Calculated properties

Q: What does transition-state theory on HSE06-D3(BJ)//r2SCAN+rVV10 with a ωB97M-V cluster correction give for the etch step (*Ge)GeF3 + HF(g) → *GeH + GeF4(g) (HF breaking the last Ge-Ge back bond) on Ge(111), with one H on each top Ge atom (1.25 nm² cell) (remark: r2SCAN+rVV10 missed its lab check on barriers)?
A: The log10 of the rate of crossing the barrier in s⁻¹ (from the gas at 1 Torr, per free site, 25 °C) is -29.5, the log10 of the rate of crossing the barrier in s⁻¹ (from the gas at 1 Torr, per free site, 250 °C) is -15.7, the log10 of the rate of crossing the barrier in s⁻¹ (from the gas at 1 Torr, per free site, 600 °C) is -8.3, the log10 of the rate constant of crossing the barrier in s⁻¹ (from the adsorbed state, 25 °C) is -24.7, the log10 of the rate constant of crossing the barrier in s⁻¹ (from the adsorbed state, 250 °C) is -9.0 and the log10 of the rate constant of crossing the barrier in s⁻¹ (from the adsorbed state, 600 °C) is -0.6.

Q: What does transition-state theory on RPBE//r2SCAN+rVV10 give for the reaction O-SiH3* + iPrOH → O-SiH2(OiPr)* + H2 (co-reactant's ligand exchange; following O-H* + SiH3(NiPr2) → O-SiH3* + HNiPr2; the grafted Si is bonded to one O of the surface) on α-cristobalite SiO₂(101) with a single-silanol density of 4.9 nm⁻² (computational cell spanning 1.63 nm^2) (remark: r2SCAN+rVV10 missed its lab check on barriers; a higher saddle may lie on the way)?
A: The log10 of the rate of crossing the barrier in s⁻¹ (from the gas at 1 Torr, per free site, 100 °C) is -17.6, the log10 of the rate of crossing the barrier in s⁻¹ (from the gas at 1 Torr, per free site, 200 °C) is -14.1, the log10 of the rate of crossing the barrier in s⁻¹ (from the gas at 1 Torr, per free site, 300 °C) is -11.7, the log10 of the rate of crossing the barrier in s⁻¹ (from the gas at 1 Torr, per free site, 400 °C) is -10.1, the log10 of the rate constant of crossing the barrier in s⁻¹ (from the adsorbed state, 100 °C) is -9.3 and the log10 of the rate constant of crossing the barrier in s⁻¹ (from the adsorbed state, 200 °C) is -5.0.